La2MnGaO6 (R-3) by PBEsol+U -> net spin moment 0.40 μB/atom
D019 Ir3Mo, (0001) face, 4.4 Å thick film by HSE06 -> theoretical energy gap 0.00 eV
Mo5W4 (I4/mmm, no. 139), (1 1 0) face, 13.3 Å thick film by r2SCAN+SOC -> E_vac − EF 4.69 eV
Ba3Sr4 (I4/mmm, no. 139) by PET-MAD-S 1.6 (machine-learned potential) -> C44 10.82 GPa, ν_VRH 0.315